Simulation summary

1. Ru5Si3 [Pbam, orthorhombic], +0.8% biaxial strain in the (001) plane: PET-OMat-S (machine-learned potential) mean atomic volume 13 Å³ per atom
2. NaGaO2 [R-3m, rhombohedral]: DFT (PBEsol) length of lattice vector a 2.990 Å, lattice parameter c 16.02 Å, crystal density 5.009 g/cc, average distance from each atom to its closest neighbor 2.109 Å [experimental value: NaGaO2 (β-NaFeO2 type, Pna21): density 3.91 g/cm³]
3. B3 BeS: PBEsol+D3(BJ) polycrystalline shear modulus in the Voigt-Reuss-Hill approximation 69.55 GPa, Young's modulus (Voigt–Reuss–Hill average) 171.6 GPa, C44 87.48 GPa, polycrystalline shear wave velocity 5.256 km s⁻¹, θ_D from elastic constants 727.4 K
4. GeSi5C6 [P3m1, trigonal], -1.5% uniaxial strain along [11-20]: DFT (PBEsol) electron band mass 0.46 m0